r2SCAN meta-GGA run on Sc3GaO6 (space group Cmc21, no. 36) finished: NN Ga–O separation = 1.82 Å, NN Sc–O separation = 2.05 Å